an adlayer of atomic F on Ru(0001), 1.02 nm² cell
functional: rev-vdW-DF2
average formation energy per adsorbed species at 15.7 per square nanometre, relative to F2 in the gas phase: -2.67 eV
average formation energy per adsorbed species at 19.6 per square nanometre, relative to F2 in the gas phase: -2.19 eV

the gas-phase dissociative ionization e⁻ + VMe → V + CH3⁺ + 2 e⁻
functional: ωB97M-V//ωB97X-D3(BJ)
remark: not checked against measurements; a ground state's spin is unsure
Eth (thermochemical, 0 K): 11.95 eV

α-Al2O3(0001), hydroxylated, 15.3 bridging OH groups/nm², reaction O-H* + O-Si(SiCl3)Cl2* → (O)2Si(SiCl3)Cl* + HCl (later ligand exchange; following O-H* + Si2Cl6 → O-Si(SiCl3)Cl2* + HCl; the grafted Si is bonded to one O and two OH of the surface; SiCl3 = trichlorosilyl), surface supercell of 1.37 nm²
functional: r2SCAN+rVV10
remark: other bonds change too
ΔZPE of reaction (to separated products): -0.12 eV

clean Ge(001)-2×1, strained by −3.0% in its plane, reaction BH3(g) → BH2* + H* (dissociative adsorption) at the two atoms of one dimer (bare Ge and bare Ge), 2.41 nm² cell
functional: RPBE//r2SCAN+rVV10
remark: not checked against measurements; other bonds change too
overall reaction energy, from the separated reactants to the product: -0.79 eV

zinc-blende SiGe, Tc substituting for Si, ordered compound, not a random alloy, M_tot(q = 0) = 1 μB, M_tot(q = -1) = 0 μB
functional: hybrid DFT (HSE06)
remark: from an extrapolated curve; such barriers missed their lab check, and real ones can be far lower
classical barrier to hole trapping by the defect in charge state -1, from configuration-coordinate curves: 0.76 eV

Pt(111) with adsorbed CH2C(O)O
functional: rev-vdW-DF2
minimum adsorbate–surface C–Pt distance: 2.12 Å
minimum adsorbate–surface O–Pt distance: 2.10 Å
internal C-H bond length of the adsorbate: 1.09 Å
internal C-C bond length of the adsorbate: 1.47 Å
internal C-O bond length of the adsorbate: 1.30 Å

InGaZnO4 in the amorphous phase, Zn atom (neighbours O at 1.94, 2.08 and 2.10 Å; H at 1.60 Å; nearest metal In at 2.88 Å; 1.6 Å from the defect) at interstitial H (charge -1; as H on metal; nearest metals Zn at 1.6 Å, In at 2.0 Å, Zn at 2.5 Å, Zn at 2.5 Å and Ga at 3.0 Å)
functional: LAK ΔSCF on r2SCAN geometries
remark: not checked against measurements; a learned potential made the glass; usually not the lowest form at this charge; without the cell's charged background, about 0.2 eV higher per unit of positive charge
zinc 2p core-level binding energy minus its mean value in the film without defects: 0.30 eV

o-Hf0.5Zr0.5O2 (Pca2₁, polar), (011) film, in-plane biaxial strain +2%, a single quasi-random Hf16Zr16O64 configuration
functional: r2SCAN+rVV10
mean qB(Hf): 2.73 e
mean qB(Zr): 2.69 e
mean qB(O): -1.36 e